Computed values

tetragonal scheelite BiVO4 (No. 88), -1% uniaxial strain along [001] / HSE06 / computed smallest direct gap 3.347 eV
orthorhombic BaCaCdAg (No. 38) / PBEsol / ΔE_f -0.3 eV per atom
PbGa2S2Se2 (Cccm) / r2SCAN / wavenumber of the lowest-lying optical phonon at the Brillouin zone centre (negative if imaginary) 17.51 cm^-1
hexagonal CsAgS (No. 194), on the lattice of RbAgS / HSE06 / computed band gap 1.8 eV
tetragonal SrNiRuGe2 (No. 119) / r2SCAN (remark: without LO-TO splitting) / highest phonon wavenumber at q = 0 (without LO–TO splitting) 284 cm^-1
trigonal MgO (No. 156), on the lattice of ZnO / HSE06 / computed band gap 5.2 eV; vs expt.: unstrained MgO (rock-salt, Fm-3m): band gap 8.0 eV (approximate value)
trigonal SiGe (No. 156), at 6 GPa / GFN1-xTB (tight binding) / volume 22 Å3/atom
orthorhombic CuGeNO (No. 26) / PBEsol (remark: doubtful) / hole effective mass (harmonic mean over directions) 1.096 m₀